First-principles data

compound, space group, theory, result
SrAl4Sb2O12, I4/m, r²SCAN, elastic constant C16 -35.3 GPa
TlHgMnCl5, C2/c, r2SCAN+U+rVV10, absolute value of the spin moment μ_S at the Mn site (SOC included) 4.32 μ_B